1. pristine Ta-terminated θ-TaN (0001) surface, ordered monolayer of the thiol C8H18S (R-SH → RS* + ½ H2, R = octyl), 3.84 molecules per square nanometre, with 2 in the computational cell: optB88-vdW on rev-vdW-DF2 geometries (remark: not checked against measurements; noisy by about 0.05 eV) substrate workfunction (WF) before SAM deposition 5.26 eV
2. bare Ir(111), ordered monolayer of the thiol C10H5F17S (R-SH → RS* + ½ H2, R = 1H,1H,2H,2H-perfluorodecyl), 2.24 molecules per nm², 1 per cell: rev-vdW-DF2 (remark: not checked against measurements) substrate workfunction (WF) before SAM deposition 5.79 eV
3. bare (111)-oriented aluminum surface, ordered monolayer of the phosphonic acid C6H6F9O3P (R-PO(OH)2 → RPO3H* + ½ H2, R = 1H,1H,2H,2H-perfluorohexyl), 2.42 molecules per square nanometre, with 1 in the computational cell: optB88-vdW on rev-vdW-DF2 geometries (remark: not checked against measurements; noisy by about 0.05 eV) substrate workfunction (WF) before SAM deposition 4.21 eV
4. bare (0001)-oriented titanium surface, ordered monolayer of the thiol C12H26S (R-SH → RS* + ½ H2, R = dodecyl), 3.85 molecules per square nanometre, with 2 in the computational cell: r²SCAN+rVV10 on rev-vdW-DF2 geometries (remark: not checked against measurements; r2SCAN+rVV10's magnetism here may be an artefact) substrate workfunction (WF) before SAM deposition 4.62 eV
5. bare (110)-oriented tantalum surface, ordered monolayer of the carboxylic acid C8H8O2 (R-COOH → RCOO* + ½ H2, R = benzyl), 3.72 molecules per square nanometre, with 2 in the computational cell: rev-vdW-DF2 (remark: not checked against measurements) substrate workfunction (WF) before SAM deposition 4.99 eV
6. unfunctionalized RuO$_{2}$(110), ordered monolayer of C6H6O (R-OH → RO* + H*, R = phenyl, H* on a surface anion), 5.1 molecules per square nanometre, with 2 in the computational cell: BEEF-vdW on rev-vdW-DF2 geometries (remark: not checked against measurements; r2SCAN+rVV10's magnetism here may be an artefact) substrate workfunction (WF) before SAM deposition 5.78 eV
7. bare (111)-oriented nickel surface, ordered monolayer of the carboxylic acid C7HF5O2 (R-COOH → RCOO* + ½ H2, R = pentafluorophenyl), 3.21 molecules per square nanometre, with 2 in the computational cell: optB88-vdW on rev-vdW-DF2 geometries (remark: not checked against measurements; noisy by about 0.05 eV) substrate workfunction (WF) before SAM deposition 5.38 eV